Computed values

OFR2 predicts that V$_5$RuGe$_2$ (No. 115) (remark: doubtful: it includes the strain energy of another functional's geometry) has an E$_f$ of -0.44 eV per atom.